First-principles data

PBEsol gives the BaAu₂ (11-20) surface (No. 191) (d_slab = 7.2 Å) a surface energy per unit area of 0.74 J m⁻².